Simulation summary

PBE run on In2AlP3 (P3m1), -0.8% uniaxial strain along [0001] finished: hole effective mass m_h* harmonically averaged over directions = 0.201 m0, E_strain = 0.632 meV/atom, stress along the uniaxial loading direction (positive for tension) = -0.923 GPa
PBE+D3 run on AlGa4In3As8 (Pm), in the unit cell of In3Ga4AlP8 finished: hole effective mass m_h* harmonically averaged over directions = 0.102 m0
PBE run on CuAlI4, sheet, +0.5% biaxial strain in its plane (remark: doubtful) finished: hole effective mass m_h* harmonically averaged over directions = 0.870 m0
LDA run on MgZnNBr (R3m), at 0.5 GPa finished: hole effective mass m_h* harmonically averaged over directions = 0.667 m0
r2SCAN run on PbSrO2 (P4/mmm) finished: hole effective mass m_h* harmonically averaged over directions = 0.125 m0
GLLB-SC run on GaBaLiP2 (I-4m2), under uniaxial strain of +2% in the [001] direction finished: hole effective mass m_h* harmonically averaged over directions = 0.327 m0
SCAN run on monoclinic SnK2Cl6 (remark: doubtful) finished: hole effective mass m_h* harmonically averaged over directions = 2.751 m0
r2SCAN run on TiHfSr2O6 (I4/m) (remark: doubtful) finished: hole effective mass m_h* harmonically averaged over directions = 1.817 m0
PBEsol run on tetragonal PbTiO3 (P4mm), +1.6% biaxial strain in the (110) plane, other dimensions held finished: hole effective mass m_h* harmonically averaged over directions = 0.516 m0, E_strain = 4.270 meV/atom, avg. in-plane stress (+ = tension) = 3.330 GPa
r2SCAN+D3(BJ) run on ordered W0.5Mo0.5S2 (Cm) finished: hole effective mass m_h* harmonically averaged over directions = 0.681 m0
r2SCAN run on Zn2CdSeTe2 (Cm), -2.4% equibiaxial strain in (010) finished: hole effective mass m_h* harmonically averaged over directions = 0.248 m0, E_strain = 9.696 meV/atom, avg. in-plane stress (+ = tension) = -2.284 GPa
optB88-vdW run on SnZn2SiO6 (R3), +1% equibiaxial strain in (0001) finished: hole effective mass m_h* harmonically averaged over directions = 2.381 m0